Within r2SCAN+rVV10, K2TbYTe4 (space group P2/m) is found to have an electron effective mass along [010] of 0.42 m_0, a m$_e$* (2° from [100]) of 0.43 m_0 and an effective mass of electrons at an angle of 2° to the normal of the ab plane of 0.74 m_0.
(NH$_4$)$_4$P$_2$O$_7$ (space group C2/c) was studied in r2SCAN+rVV10, where its effective mass of electrons at an angle of 7° to the normal of the ab plane equals 0.52 m_0, its m$_e$* (7° from [100]) equals 0.53 m_0 and its electron effective mass along [010] equals 0.54 m_0.